Computed values

Q: What does vdW-DF give for CdCaCu4Si2Te8 (space group No. 38) (remark: doubtful: it includes the strain energy of another functional's geometry)?
A: The mixing energy relative to Cu2CaSiTe4 and Cu2CdSiTe4 in the I-42m structure is 4.253 meV/atom.